Q: What does PBEsol Born-Oppenheimer dynamics with relativistic knock-on kinematics give for the Tl PKA in InSb (ε = −0.9%)?
A: The e-beam energy at the onset of atomic displacement is 379 keV.